| crystal | space group | case | functional | result | measured |
|---|---|---|---|---|---|
| orthorhombic TiMoB2 (titanium molybdenum boride) | Amm2 | - | r2SCAN meta-GGA | crystallographic density Dx 6.69 g/cm^3; energy relative to the most stable decomposition products -16 meV/atom; atomization energy per atom 6.52 eV atom⁻¹; density of states at the Fermi level 0.17 per eV per atom | - |
| CaW53 | Pm-3m | no spin | r2SCAN meta-GGA | crystallographic density Dx 18.79 g/cm^3; atomization energy per atom 7.79 eV atom⁻¹; density of states at the Fermi level 0.391 per eV per atom | - |
| cubic NaB6 (sodium boride) | Pm-3m | - | r2SCAN meta-GGA | crystallographic density Dx 2.04 g/cm^3; energy relative to the most stable decomposition products 37 meV/atom; atomization energy per atom 5.52 eV atom⁻¹; density of states at the Fermi level 0.15 per eV per atom | NaB6 (phase not stated): density 2.12 g/cm³ (300 K, pycnometric) |
| orthorhombic LaAgAs2 (lanthanum silver arsenide) | Pbcm | - | r2SCAN meta-GGA | crystallographic density Dx 7.15 g/cm^3; energy relative to the most stable decomposition products -32 meV/atom; atomization energy per atom 4.09 eV atom⁻¹; density of states at the Fermi level 0.09 per eV per atom | - |
| Ba2AgScO4 | P4/mmm | - | r2SCAN meta-GGA | crystallographic density Dx 5.71 g/cm^3; energy relative to the most stable decomposition products -12 meV/atom; atomization energy per atom 5.51 eV atom⁻¹ | - |
| In2AlP3 | Cc | - | r2SCAN+rVV10 | crystallographic density Dx 4.10 g/cm^3; energy relative to the most stable decomposition products 3 meV/atom; atomization energy per atom 3.76 eV atom⁻¹ | - |
| eulytine (bismuth orthosilicate) | - | - | r2SCAN meta-GGA | crystallographic density Dx 6.74 g/cm^3; energy relative to the most stable decomposition products -24 meV/atom; atomization energy per atom 5.16 eV atom⁻¹ | density 6.8 g/cm³ (single crystal) |
| orthorhombic CaRhBi2 intermetallic | Cmcm | - | r2SCAN+rVV10 | crystallographic density Dx 8.67 g/cm^3; energy relative to the most stable decomposition products 151 meV/atom; atomization energy per atom 3.72 eV atom⁻¹; density of states at the Fermi level 0.40 per eV per atom | - |
| V2Cr2C3 | Cmcm | no spin | r2SCAN meta-GGA | crystallographic density Dx 6.28 g/cm^3; atomization energy per atom 5.83 eV atom⁻¹; density of states at the Fermi level 0.626 per eV per atom | - |
| monoclinic Na2Ge3P3 | C2/m | - | r2SCAN meta-GGA | crystallographic density Dx 3.29 g/cm^3; energy relative to the most stable decomposition products -20 meV/atom; atomization energy per atom 3.32 eV atom⁻¹ | - |
| Cu3Au-type TaIr3 | - | - | r2SCAN meta-GGA | crystallographic density Dx 21.24 g/cm^3; energy relative to the most stable decomposition products -160 meV/atom; atomization energy per atom 8.08 eV atom⁻¹; density of states at the Fermi level 0.28 per eV per atom | density 20.6 g/cm³ (approximate) |
| cubic SrBi3 intermetallic | Pm-3m | - | r2SCAN meta-GGA | crystallographic density Dx 9.20 g/cm^3; energy relative to the most stable decomposition products 55 meV/atom; atomization energy per atom 2.64 eV atom⁻¹; density of states at the Fermi level 0.44 per eV per atom | - |